First-principles data

Within optB88-vdW, filled skutterudite LaFe4Sb12 is found to have a site-resolved spin magnetic moment of Fe of 0.32 μB.